{"formula": "O vacancy decorated with 2 F atoms near the amorphous HfO2/amorphous SiO2 interface", "case": "a-HfO2 side of interface 1, d = 2.7 Å", "xc": "TASK", "remark": "one site in one model; a metastable level in HSE06; involves a charge at which the stack's own anions bond to each other; the same calculation in HSE06 missed its lab check", "thermodynamic transition level ε(+2/+1) relative to the valence band maximum of amorphous HfO2 [eV]": 1.66}